Calculated properties

compound & symmetry & system & theory & near-Fermi-level density of states (DOS, window half-width ≈ 0.4 eV) [states/eV per atom] \\
\hline
Au4LaBa3 & P4/mmm & Ga on the Au site (Ga(Au)) (8-fold site), site fraction 1/16 & r²SCAN+SOC & 0.704 \\